Computed values

At the r2SCAN level, an O atom (bonded to 1 In and 2 Ga; 2.32 Å from the defect) at an O vacancy (charge +2; the missing O was bonded to 2 In, 1 Ga and 1 Zn; nearest metals In at 2.3 Å, Zn at 2.4 Å, In at 2.4 Å, Ga at 2.7 Å and Zn at 3.2 Å) in amorphous InGaZnO4 quenched at 3 K/ps (remark: not checked against measurements; a learned potential made the glass; without the cell's charged background, about 0.2 eV higher per unit of positive charge; with the core hole its sign may differ) shows an initial-state O 1s binding-energy shift (relative to its element's mean in the defect-free film) of 0.21 eV and an initial-state O 1s binding-energy shift (relative to the same atom without the defect) of 0.38 eV.